Simulation summary

* wurtzite CuH, -1% biaxial strain in the (10-10) plane: PBEsol theoretical Eg^dir 1.350 eV
* TaVNb2S8, 2D slab: WC net spin moment 0.1 Bohr magnetons per atom
* klockmannite CuSe (P6_3/mmc), +2% uniaxial strain along [0001], other dimensions held: PBEsol average nearest-neighbor distance ⟨dNN⟩ 2.360 Å, minimum first-shell coordination distance d_min of Cu 2.291 Å, first-shell Cu bond distance (max.) 2.479 Å
* HfNb2N3 (P-3m1): PBEsol near-Fermi-level density of states (DOS, window half-width ≈ 0.2 eV) 0.420 states/eV per atom
* Zr3Si3N8 (Pm), on the lattice of Ge3Si3N8: HSE06@PBE theoretical band gap 3.3 eV
* TlAlPAs (P3m1): PBE+D3 heat of formation -0.1 eV atom⁻¹
* 2H-SiC, +1.5% biaxial strain in the (0001) plane, other dimensions held: LDA lowest optical phonon frequency at Γ (imaginary shown as negative) 261.8 cm⁻¹
* BiAlO3 (R-3c): PBEsol (remark: without LO-TO splitting) top zone-centre optical mode 722 cm⁻¹